PET-MAD-S 1.6 (machine-learned potential) run on Tl2Ba2CuO6 in I4/mmm, +4.5% uniaxial strain along [110], other dimensions held finished: energy relative to the unstrained cell = 12.75 meV/atom, uniaxial stress, positive in tension = 5.302 GPa
PET-OMAD-S (machine-learned potential) run on Co3NiSi8 in Cmmm, +2% biaxial strain in the (010) plane, other dimensions held finished: energy relative to the unstrained cell = 12.08 meV/atom, mean in-plane stress, positive in tension = 7.029 GPa
DFT-LDA run on GaBNAs in P-6m2, +2% uniaxial strain along [11-20] finished: energy relative to the unstrained cell = 6.316 meV/atom, uniaxial stress, positive in tension = 6.901 GPa
DFT (PBEsol) run on 2H-silicon carbide in No. 186, ε_biax = +0.75% in the (0001) plane finished: energy relative to the unstrained cell = 2.024 meV/atom, mean in-plane stress, positive in tension = 4.385 GPa
MEAM (force field) run on Fe3Mn in No. 166, ε_biax = -1% in the (11-20) plane finished: energy relative to the unstrained cell = 2.538 meV/atom, mean in-plane stress, positive in tension = -3.498 GPa
DFT (PBEsol) run on AlGa3In2As6 in No. 1, (001) in-plane biaxial strain of +2.4%, no out-of-plane cell relaxation (remark: doubtful: it relaxed to a cell whose proportions differ from the given one's by over 8%) finished: energy relative to the unstrained cell = 12.78 meV/atom, mean in-plane stress, positive in tension = 3.376 GPa
DFT (PBE) run on YSc2InN4 in P2/m, +4.5% shear strain between [100] and [010] (remark: doubtful: it includes the strain energy of another functional's geometry) finished: energy relative to the unstrained cell = 10.58 meV/atom
PET-OMat-S+D3(BJ) (machine-learned potential) run on CrI2 (chromium(II) iodide) in No. 4, ε_biax = +4.5% in the (010) plane finished: energy relative to the unstrained cell = 21.23 meV/atom, mean in-plane stress, positive in tension = 2.262 GPa